a single Ir adatom on Ru(0001) under 3% of biaxial compression was studied in r²SCAN+rVV10 (remark: this method missed its lab check on metal adatoms), where its adatom adsorption energy E<sub>ads</sub> (gas-phase atom as zero, negative if bound) equals -5.841 eV. a single Zn adatom on Si(111), with one CH3 on each top Si atom was studied in HSE06+D3(BJ)//r²SCAN+rVV10 (remark: the same calculation in r2SCAN+rVV10 missed its lab check on metal adatoms), where its adatom adsorption energy E<sub>ads</sub> (gas-phase atom as zero, negative if bound) equals -0.191 eV. Within PBEsol, an isolated Pt adatom on Rh(100) (remark: the same calculation in r2SCAN+rVV10 missed its lab check on metal adatoms) is found to have an adatom adsorption energy E<sub>ads</sub> (gas-phase atom as zero, negative if bound) of -5.965 eV. Within PBEsol, a single Cu adatom on Ta(110) with Si in a quarter of its top layer (remark: the same calculation in r2SCAN+rVV10 missed its lab check on metal adatoms; the added element's arrangement is assumed) is found to have an adatom adsorption energy E<sub>ads</sub> (gas-phase atom as zero, negative if bound) of -4.071 eV. Within RPBE, a single Mo adatom on one pseudomorphic layer of Ir grown on Cu(111) (remark: the same calculation in r2SCAN+rVV10 missed its lab check on metal adatoms; the added element's arrangement is assumed) is found to have an adatom adsorption energy E<sub>ads</sub> (gas-phase atom as zero, negative if bound) of -4.707 eV. Within r²SCAN+rVV10, Ir/RuAl(110) (single adatom, bare surface) (remark: this method missed its lab check on metal adatoms; the program warned about an electronic state; the slab's magnetism may be an artefact) is found to have an adatom adsorption energy E<sub>ads</sub> (gas-phase atom as zero, negative if bound) of -6.061 eV. Within r²SCAN+rVV10, an isolated Mo adatom on Al(100) (remark: this method missed its lab check on metal adatoms; the adatom is metastable, as it's lower once it enters or rearranges the surface; functionals disagree on its spin) is found to have an adatom adsorption energy E<sub>ads</sub> (gas-phase atom as zero, negative if bound) of -3.436 eV. an isolated Ti adatom on Ir(111) was studied in RPBE (remark: the same calculation in r2SCAN+rVV10 missed its lab check on metal adatoms), where its adatom adsorption energy E<sub>ads</sub> (gas-phase atom as zero, negative if bound) equals -6.093 eV. Within r²SCAN+rVV10, a single Mo adatom on W(110) with Al in a quarter of its top layer (remark: this method missed its lab check on metal adatoms; the added element's arrangement is assumed) is found to have an adatom adsorption energy E<sub>ads</sub> (gas-phase atom as zero, negative if bound) of -4.892 eV. Within RPBE, a single Ru adatom on Co(0001) with Bi in a quarter of its top layer (remark: the same calculation in r2SCAN+rVV10 missed its lab check on metal adatoms; the adatom is metastable, as it's lower once it enters or rearranges the surface; the added element's arrangement is assumed) is found to have an adatom adsorption energy E<sub>ads</sub> (gas-phase atom as zero, negative if bound) of -3.925 eV. a single Co adatom on monolayer h-BN was studied in r²SCAN+rVV10 (remark: this method missed its lab check on metal adatoms), where its adatom adsorption energy E<sub>ads</sub> (gas-phase atom as zero, negative if bound) equals -0.750 eV. Within RPBE, an isolated In adatom on Mo(110) (remark: the same calculation in r2SCAN+rVV10 missed its lab check on metal adatoms) is found to have an adatom adsorption energy E<sub>ads</sub> (gas-phase atom as zero, negative if bound) of -2.558 eV. Within r²SCAN+rVV10, a single Cl adatom on one-layer WSe<sub>2</sub> (remark: not checked against measurements) is found to have an adatom adsorption energy E<sub>ads</sub> (gas-phase atom as zero, negative if bound) of -0.973 eV. Within r²SCAN+rVV10, one Co adatom on a bare (001)-oriented surface of the tetragonal W<sub>2</sub>N polymorph with the β-Mo<sub>2</sub>N crystal structure (remark: this method missed its lab check on metal adatoms; the adatom is metastable, as it's lower once it enters or rearranges the surface; the slab's magnetism may be an artefact; the surface is metastable, as it has a lower form) is found to have an adatom adsorption energy E<sub>ads</sub> (gas-phase atom as zero, negative if bound) of -4.175 eV. a single Pb adatom on one-layer MoS<sub>2</sub> was studied in rev-vdW-DF2 (remark: the same calculation in r2SCAN+rVV10 missed its lab check on metal adatoms), where its adatom adsorption energy E<sub>ads</sub> (gas-phase atom as zero, negative if bound) equals -1.165 eV. Ir/TiN(100) (single adatom, bare surface) was studied in r²SCAN+rVV10 (remark: this method missed its lab check on metal adatoms; the program warned about an electronic state), where its adatom adsorption energy E<sub>ads</sub> (gas-phase atom as zero, negative if bound) equals -4.665 eV.